Calculated properties

With DFT-r2SCAN, we obtain for a N-on-O substitution (site 1 of 3) in IrLaO₅ (space group C2/c) (5% N) an a-axis lattice constant of 9.241 Å, a b of 6.656 Å, a lattice parameter c of 7.584 Å, an average distance from the impurity site to the 2 nearest atoms of 1.785 Å and a ΔV/V (per-atom volumes) of 0.111 %. Calculations on a neutral Sc vacancy in a sheet of BiScTe₃ (35-atom cell) with r2SCAN+D3(BJ)-ATM (remark: doubtful) yield an ionization potential (IP) of 5.98 eV. Calculations on a Pt-on-Pd substitution (site 1 of 2) in CuMgPd₂ (space group I4/mmm) (1 in 16) with DFT-HSE06 (remark: doubtful: it includes the strain energy of another functional's geometry) yield a ΔE_sub of -0.06 eV. Calculations on the (110) facet of pyrite-type O₂Pb (5.7 Å film) with SevenNet-0 (machine-learned potential) yield a surface energy σ of 0.85 J m-2. With DFT-PBEsol, we obtain for the (112̄0) facet of Al₃Cu₂Ta₃ (space group P3m1) (10.9 Å film) a workfunction of 4.45 eV. Calculations on a neutral Ta vacancy in Co₉MoTa₂ (space group P3̄m1) (36-atom cell, from the pure elements) with TM (remark: doubtful: it includes the strain energy of another functional's geometry) yield a defect formation enthalpy ΔHf of 4.58 eV. With DFT-r2SCAN, we obtain for a Sb-on-Hg substitution (site 1 of 3) in Cd₃Hg₃MgS₇ (space group P1) (1 in 6) a ΔE_sub of 1.61 eV. With DFT-r2SCAN, we obtain for the (10-10) surface of RbKNaSb (space group P-3m1) (9.7 Å film) a surface energy σ of 0.45 J m-2. Calculations on Ba2AuSb (space group P4/mmm) with AM05 yield an electronic density of states near the Fermi level (within about 0.4 eV) of 0.348 states/eV per atom. Calculations on a two-dimensional (2D) nanosheet of HfS₂Se₂Zr (space group P2₁/m) (1 layer) with HSE06+D3 yield an E_vac − E_CBM of 4.98 eV. Calculations on a (001)-oriented film of Hf₂IrPd (about 9 Å thick (on the ordered crystal's own axes), with Co for the outermost Ir) with DFT-PBEsol yield a calculated E_gap of 0.00 eV. With MS-PBEl, we obtain for Ge₂Pd₂Th (space group I4/mmm) an electronic density of states near the Fermi level (within about 0.2 eV) of 0.437 states/eV per atom.